Q: What does detailed balance with unit sticking on r2SCAN+rVV10//rev-vdW-DF2 give for SiCl3N(CH3)2 adsorbed on Si-terminated C49-TiSi2(021) (axes a < c < b) (remark: the same calculation in rev-vdW-DF2 missed its lab check on binding energies)?
A: The log10 k_des (s⁻¹) at 200 °C is 10.9, the log10 k_des (s⁻¹) at 300 °C is 12.0 and the log10 k_des (s⁻¹) at 400 °C is 12.8.

Q: What does r2SCAN ΔSCF give for a defect pair of the oxygen vacancy and nitrogen incorporated on the oxygen sublattice in wurtzite OZn [P63mc, No. 186] (charge -1, atom: Zn with 1 N at 1.91 Å and 2 O at 2.02 Å, 1.8 Å from the defect) (remark: such values missed their lab check, which had only other elements)?
A: The Zn 2p core-electron binding energy shift (ΔCEBE) relative to the pristine lattice is -0.49 eV, the initial-state Zn 2p binding-energy shift with respect to the pristine crystal is 0.30 eV and the screening contribution to the Zn 2p binding-energy shift with respect to the pristine crystal is -0.79 eV.